Simulation summary

Task: estimate the r2SCAN+rVV10 result for the etch step (*N)SiF3 + HF(g) + NH3(g) → *NH + NH3(g) + SiF4(g) (HF breaking the last Si-N back bond, with NH3 as the proton's relay; once the site has reacted with 2 HF; the site also has a dative bond to *NH2) on β-Si3N4(10-10) with 4.5 NH2 and 4.5 NH per nm² (1.32 nm² cell).
Answer: highest occupied level of the slab relative to the vacuum level before reaction -4.98 eV, E_LUMO (slab, before reaction, vs. vacuum) -0.89 eV, top of the slab's occupied states relative to vacuum at the end of the step, with any evolved gas removed -4.80 eV and E_LUMO of the reacted slab (E_vac = 0, any gas product removed) -0.75 eV

Task: estimate the r2SCAN+rVV10 result for the reaction O-AlH2(NMe3)* + NH3 → O-AlH(NH2)(NMe3)* + H2 (co-reactant's ligand exchange; following O-H* + AlH3(NMe3) → O-AlH2(NMe3)* + H2; the grafted Al is bonded to one O of the surface) on hydroxylated α-cristobalite SiO₂(101) (single silanols, 4.9 OH/nm²) (A_cell = 1.63 nm²).
Answer: highest occupied orbital energy E_HOMO of the reacted slab (vacuum level at zero, any gaseous product desorbed) -6.12 eV, post-reaction slab LUMO (vs. vacuum, any volatile product removed) -0.78 eV and outward dipole of the supercell after the reaction and removal of any gaseous by-product, minus that of the pre-reaction surface 0.19 e Å